Computed values

## S substituting for Al at the Σ3 (112)[1-10] symmetric tilt grain boundary in CsCl-type RhAl, substituting on the most compressed Al site, one solute atom per 0.87 nm²
r²SCAN results
remark: not checked against measurements
segregation energy from a substitutional site in bulk RhAl (negative if bound): -0.61 eV